Simulation summary

crystal, symmetry, system, theory, surface energy [J/m²]
yttrium borate (100) surface, Cmcm, -, r2SCAN, 0.81
NaWO3, Pm-3m, (210) surface, r2SCAN, 1.43
spinel Y2MgSe4 (310) surface, -, -, r2SCAN, 0.65
Cu2SnSeS2 (310) surface, Cmc2_1, -, r²SCAN+rVV10, 0.48